Formula  Space group  Case  Functional  Remark  Result
PtSTe  Pm, monoclinic  -  rev-vdW-DF2  -  density of states within about 0.4 eV of the Fermi energy 0.328 states/eV per atom
Zr2TiSn  P4/mmm, tetragonal  Ta_Zr center, 1 of 16 replaced  PBEsol  -  density of states within about 0.4 eV of the Fermi energy 1.179 states/eV per atom
Sc2Rh5B2Ge  P4/mbm, tetragonal  Zr_Sc center, 1 of 8 replaced  PBEsol  -  density of states within about 0.4 eV of the Fermi energy 0.276 states/eV per atom
Nb2AlC MAX phase  P63/mmc, hexagonal  Bi_Nb center, 1 of 16 replaced  HSE12s  -  density of states within about 0.4 eV of the Fermi energy 0.320 states/eV per atom
Sr2Cu2Zn  C2/m, monoclinic  -  PBEsol  -  density of states within about 0.4 eV of the Fermi energy 0.546 states/eV per atom
Sr3Mg4Au4  Immm, orthorhombic  Li_Au center (9-fold site), 1 of 12 replaced  r²SCAN  -  density of states within about 0.4 eV of the Fermi energy 0.481 states/eV per atom
Y6NiIn2  P-62m, hexagonal  -  HSE06  -  density of states within about 0.4 eV of the Fermi energy 0.976 states/eV per atom
Ba2PtCuZn6  R-3m, rhombohedral  Li_Zn center, 1 of 18 replaced  HISS  -  density of states within about 0.4 eV of the Fermi energy 0.429 states/eV per atom
YIrAl4Si2  P4/mmm, tetragonal  Ag_Ir center, 1 of 4 replaced  r²SCAN  -  density of states within about 0.4 eV of the Fermi energy 0.293 states/eV per atom
HfV3Al2C2  P3m1, trigonal  neutral v_V center (site 3 of 3), 32 atoms/cell  rev-vdW-DF2  -  density of states within about 0.4 eV of the Fermi energy 0.535 states/eV per atom
Y2Pt  Pnma, orthorhombic  Zn_Pt center, 1 of 8 replaced  HSE06  -  density of states within about 0.4 eV of the Fermi energy 0.745 states/eV per atom
ZnInSn  F-43m  -  vdW-DF3-opt2  -  density of states within about 0.4 eV of the Fermi energy 0.453 states/eV per atom
Ba2Mg6Ge3  P31m, trigonal  neutral V_Ba center, 33 atoms/cell  r²SCAN  -  density of states within about 0.4 eV of the Fermi energy 0.353 states/eV per atom
Zr10FeSb5  C2, monoclinic  Ti_Zr center (6-fold site), 1 of 20 replaced  optPBE-vdW  -  density of states within about 0.4 eV of the Fermi energy 0.862 states/eV per atom; spin polarization around the Fermi energy 0.47 %; net μ_spin per cell 2.823 μ_B; maximum local spin moment 1.484 μ_B
Mg5Sc3  Cmmm  Ta substituting for Sc (14-fold site), 1 in 12  HSE03  -  density of states within about 0.4 eV of the Fermi energy 0.664 states/eV per atom
Ru5Rh2Al7  P2/m, monoclinic  Zn_Al center (site 3 of 4), 1 of 14 replaced  HSE06  -  density of states within about 0.4 eV of the Fermi energy 0.437 states/eV per atom
Pt16ZrSn15  P-6m2  -  BEEF-vdW  -  density of states within about 0.4 eV of the Fermi energy 0.374 states/eV per atom
Co3Ag2  P3m1  -  LDA  doubtful: the run may have ended in a false, metastable or unconverged electronic or spin state  density of states within about 0.4 eV of the Fermi energy 0.987 states/eV per atom; spin polarization around the Fermi energy -8.09 %; maximum local spin moment 1.783 μ_B
NbSn4S6Se4  P3m1, trigonal  Br_S center (site 2 of 6), 1 of 24 replaced  HSE06+D3(BJ)  -  density of states within about 0.4 eV of the Fermi energy 0.185 states/eV per atom
BaCa3Pd  Pm-3m, cubic  neutral V_Pd center, 40 atoms/cell  v2-sregTM  -  density of states within about 0.4 eV of the Fermi energy 0.942 states/eV per atom
MgSc2Hf  P4/mmm, tetragonal  neutral Mg_Sc center, 48 atoms/cell  optB88-vdW  -  density of states within about 0.4 eV of the Fermi energy 1.050 states/eV per atom
NpRh3  R-3m  -  PBEsol+SOC  -  density of states within about 0.4 eV of the Fermi energy 1.916 states/eV per atom; maximum local spin moment 1.641 μ_B; maximum absolute local orbital moment 1.781 μ_B
WAl5  P6322  Pt substituting for Al (site 3 of 3), 1 in 30  r2SCAN+SOC  -  density of states within about 0.4 eV of the Fermi energy 0.228 states/eV per atom
Sc3ZrO6  P21/m, monoclinic  neutral V_Sc center (site 1 of 3), 40 atoms/cell  r²SCAN  -  density of states within about 0.4 eV of the Fermi energy 0.057 states/eV per atom